formula & symmetry & functional & result \\
\hline
C$_8$H$_7$NO$_3$S & P2$_1$/m & r²SCAN+SOC & spin splitting of the valence band 0.00 meV; spin-splitting parameter α of the valence band 0.00 eV Å; spin splitting of the conduction band 0.00 meV; spin-splitting coefficient α for conduction electrons 0.00 eV Å \\
KPb$_2$IO$_6$ & P2$_1$/c & r²SCAN+SOC & spin splitting of the valence band 0.00 meV; spin-splitting parameter α of the valence band 0.00 eV Å; spin splitting of the conduction band 0.00 meV; spin-splitting coefficient α for conduction electrons 0.00 eV Å \\
C$_{14}$H$_{14}$N$_4$ & P-1 & r²SCAN+SOC & spin splitting of the valence band 0.00 meV; spin-splitting parameter α of the valence band 0.00 eV Å; spin splitting of the conduction band 0.00 meV; spin-splitting coefficient α for conduction electrons 0.00 eV Å \\
MgBeSe$_2$ & Cm & r²SCAN+SOC & spin splitting of the valence band 0.00 meV; spin-splitting parameter α of the valence band 0.15 eV Å; spin splitting of the conduction band 0.00 meV \\
RbAgPtF$_6$ & P312 & r²SCAN+SOC & spin splitting of the valence band 36 meV; spin splitting of the conduction band 59 meV \\
Rb$_2$Sc$_2$As$_2$O & I4/mmm & r²SCAN+SOC & spin splitting of the valence band 0.00 meV; spin-splitting parameter α of the valence band 0.00 eV Å; spin splitting of the conduction band 0.00 meV; spin-splitting coefficient α for conduction electrons 0.00 eV Å \\
Rb(H2Se)(SeH) & Cmc21 & r²SCAN+SOC & spin splitting of the valence band 20 meV; spin splitting of the conduction band 0.00 meV; spin-splitting coefficient α for conduction electrons 0.12 eV Å \\
C$_6$H$_7$NO$_3$S & Pca2$_1$ & r²SCAN+SOC & spin splitting of the valence band 2 meV; spin splitting of the conduction band 0.00 meV \\